Compound; Case; Functional; Remark; O 1s core-level binding energy shift relative to the O average in the defect-free film [eV]
amorphous phase of InGaZnO4 (3 K/ps quench); "O atom (neighbours Ga at 1.88 Å (which has 4 O), Zn at 2.00 Å (3 O), Zn at 2.10 Å (4 O), In at 2.18 Å (5 O); 2.97 Å from the defect) at an O vacancy (charge +2; the missing O was bonded to 1 In, 1 Ga and 2 Zn; nearest metals Zn at 2.2 Å, In at 2.5 Å, Ga at 2.7 Å, Zn at 3.0 Å and In at 3.5 Å)"; LAK ΔSCF on r2SCAN geometries; "not checked against measurements; a learned potential made the glass; includes a lasting rearrangement of the glass; without the cell's charged background, about 0.2 eV higher per unit of positive charge"; 0.84